formula, space group, case, functional, remark, result, lab value
BiPTe, "P3m1, No. 156", -, PBE+D3(BJ), -, density of states N(E) averaged over approximately E_F ± 0.2 eV 0.060 states/eV per atom, -
TaVO4, "Cmmm, No. 65", -, revPBE, -, density of states N(E) averaged over approximately E_F ± 0.2 eV 0.519 states/eV per atom; spin polarization near the Fermi level 98.99 %; maximum local spin moment 1.821 μB, -
A15 Mo3Os, -, -2.4% biaxial strain in the (001) plane, PBEsol, -, density of states N(E) averaged over approximately E_F ± 0.2 eV 0.965 states/eV per atom; elastic strain energy 34.81 meV atom⁻¹; average of the two in-plane principal stresses (tension taken as positive) -15.86 GPa, -
NiFI, -, sheet, WC, -, density of states N(E) averaged over approximately E_F ± 0.2 eV 0.357 states/eV per atom; spin polarization near the Fermi level -29.74 %; maximum local spin moment 1.352 μB, -
NbRuAl2, "I-4m2, No. 119", -, PBEsol, -, density of states N(E) averaged over approximately E_F ± 0.2 eV 0.536 states/eV per atom; average Fermi velocity 3.723 10⁵ m/s, -
SiC (silicon carbide), "P6_3/mmc, No. 194", -, SCAN, -, density of states N(E) averaged over approximately E_F ± 0.2 eV 0.079 states/eV per atom; total-energy difference E − E_P63mc 845.8 meV atom⁻¹, -
L11 NiCu, R-3m, +2% biaxial strain in the (0001) plane, WC, doubtful, density of states N(E) averaged over approximately E_F ± 0.2 eV 0.904 states/eV per atom, -
ordered W0.6Mo0.4, "Fmmm, No. 69", -, LDA, -, density of states N(E) averaged over approximately E_F ± 0.2 eV 0.555 states/eV per atom, -
Ni4BC, "I422, No. 97", -, WC, -, density of states N(E) averaged over approximately E_F ± 0.2 eV 0.543 states/eV per atom, -
Hf2MoN3, "P-3m1, No. 164", +2.4% biaxial strain in the (0001) plane, LAK, -, density of states N(E) averaged over approximately E_F ± 0.2 eV 0.481 states/eV per atom, -
cubic perovskite strontium cobaltite, "Pm-3m, No. 221", -1% biaxial strain in the (001) plane, PBE, -, density of states N(E) averaged over approximately E_F ± 0.2 eV 0.638 states/eV per atom; spin polarization near the Fermi level -74.99 %; maximum local spin moment 1.899 μB, "unstrained SrCoO3 (cubic perovskite, Pm-3m): ordered moment 2.1 μB (polycrystal, for Co, electrochemical synthesis)"
tetragonal strontium disilicide, -, "+2.4% uniaxial strain along [001], other dimensions held", PBEsol, -, density of states N(E) averaged over approximately E_F ± 0.2 eV 0.295 states/eV per atom; elastic strain energy 5.733 meV atom⁻¹; applied uniaxial stress (σ > 0 for tension) 3.445 GPa, -
HfNb2MoN4, "P2/m, No. 10", -, PW91, -, density of states N(E) averaged over approximately E_F ± 0.2 eV 0.268 states/eV per atom, -
CaCuO2, "P4/mmm, No. 123", -, PBE, -, density of states N(E) averaged over approximately E_F ± 0.2 eV 0.183 states/eV per atom; average Fermi velocity 6.551 10⁵ m/s; Hill-averaged shear modulus G_H 65.68 GPa; E_VRH 166.7 GPa; second-order elastic constant C11 286.7 GPa; second-order elastic constant C12 145.5 GPa, -
K2TiMoO6, "P4/mmm, No. 123", on the lattice of K2ZrMoO6, PBEsol, -, density of states N(E) averaged over approximately E_F ± 0.2 eV 0.101 states/eV per atom, -
AuAlO2, P3m1, -, LDA+U, doubtful, density of states N(E) averaged over approximately E_F ± 0.2 eV 0.522 states/eV per atom, -
Fe2CoNi, "P4/mmm, No. 123", -, WC, -, density of states N(E) averaged over approximately E_F ± 0.2 eV 1.144 states/eV per atom; average Fermi velocity 2.857 10⁵ m/s; spin polarization near the Fermi level -14.59 %; maximum local spin moment 2.399 μB, -
Se (selenium), "C2/m, No. 12", -, LDA, "doubtful: the k-mesh, or the interpolation on it, may be too coarse", density of states N(E) averaged over approximately E_F ± 0.2 eV 0.182 states/eV per atom; average Fermi velocity 5.976 10⁵ m/s, -
LaSe (lanthanum monoselenide), "Fm-3m, No. 225", on the lattice of LaTe, PBEsol, -, density of states N(E) averaged over approximately E_F ± 0.2 eV 0.767 states/eV per atom; average Fermi velocity 5.558 10⁵ m/s, -
LaFeO3 (lanthanum ferrite), "Pm-3m, No. 221", -, PBE, -, density of states N(E) averaged over approximately E_F ± 0.2 eV 0.487 states/eV per atom; spin polarization near the Fermi level -57.56 %; maximum local spin moment 2.678 μB, LaFeO3 (Pnma): ordered moment 4.6 μB (for Fe)
PbSi3C2Ge2, "P3m1, No. 156", -, PBE, -, density of states N(E) averaged over approximately E_F ± 0.2 eV 0.186 states/eV per atom, -
HfMoN2, "C2/m, No. 12", -, r2SCAN+rVV10, -, density of states N(E) averaged over approximately E_F ± 0.2 eV 0.206 states/eV per atom, -
PtSTe, "P3m1, No. 156", at 1.5 GPa, LDA, -, density of states N(E) averaged over approximately E_F ± 0.2 eV 0.273 states/eV per atom; average Fermi velocity 4.764 10⁵ m/s, -
Co3Ge2S2, "R-3m, No. 166", -2.4% uniaxial strain along [0001], PBEsol, -, density of states N(E) averaged over approximately E_F ± 0.2 eV 0.581 states/eV per atom; spin polarization near the Fermi level 17.46 %; maximum local spin moment 0.205 μB; elastic strain energy 5.317 meV atom⁻¹; applied uniaxial stress (σ > 0 for tension) -5.712 GPa, -
Cu6InBi, "Pmm2, No. 25", +3.6% biaxial strain in the (001) plane, PBEsol, -, density of states N(E) averaged over approximately E_F ± 0.2 eV 0.300 states/eV per atom, -
Nb3V2N5, "Amm2, No. 38", "+2% biaxial strain in the (100) plane, other dimensions held", PBEsol, -, density of states N(E) averaged over approximately E_F ± 0.2 eV 0.166 states/eV per atom; elastic strain energy 18.69 meV atom⁻¹; average of the two in-plane principal stresses (tension taken as positive) 14.98 GPa, -
MoZrN2, "P-6m2, No. 187", -, PBEsol, -, density of states N(E) averaged over approximately E_F ± 0.2 eV 0.513 states/eV per atom; Hill-averaged shear modulus G_H 138.3 GPa; E_VRH 360.3 GPa; second-order elastic constant C11 491.1 GPa; second-order elastic constant C12 197.2 GPa; second-order elastic constant C13 232.2 GPa, -
ZrPdSi2, "Pmn2_1, No. 31", -1% uniaxial strain along [001], PBEsol, -, density of states N(E) averaged over approximately E_F ± 0.2 eV 0.266 states/eV per atom; elastic strain energy 1.070 meV atom⁻¹; applied uniaxial stress (σ > 0 for tension) -2.197 GPa, -
TiTa, Cmmm, +2.4% uniaxial strain along [100], PBEsol+SOC, -, density of states N(E) averaged over approximately E_F ± 0.2 eV 1.819 states/eV per atom; average Fermi velocity 3.317 10⁵ m/s, -
HfSnSe2Te2, -, sheet, r2SCAN, doubtful, density of states N(E) averaged over approximately E_F ± 0.2 eV 0.153 states/eV per atom, -
Ti4CN3, R-3m, "-4.5% biaxial strain in the (0001) plane, other dimensions held", r2SCAN, -, density of states N(E) averaged over approximately E_F ± 0.2 eV 0.321 states/eV per atom, -
ZrWMo, Imma, -0.5% biaxial strain in the (001) plane, vdW-DF-C09, -, density of states N(E) averaged over approximately E_F ± 0.2 eV 0.505 states/eV per atom; elastic strain energy 0.798 meV atom⁻¹; average of the two in-plane principal stresses (tension taken as positive) -1.430 GPa, -